Computed values

Fe6Co4NiPt [C2/m] | r2SCAN (remark: doubtful: it includes the strain energy of another functional's geometry) | mixing enthalpy with respect to Cmmm Fe3Co2Ni and Cmmm Fe3Co2Pt 0.451 meV atom⁻¹